Calculated properties

Calculations on AuIn2AsTe2 (I-4m2) with LDA+SOC yield a volume of 30.2 Å³ per atom.
Calculations on rock-salt CaTe (Fm-3m) (at 1.5 GPa) with LDA (remark: doubtful: it includes the strain energy of another functional's geometry) yield an enthalpy relative to the NiAs type structure of -41.01 meV/atom.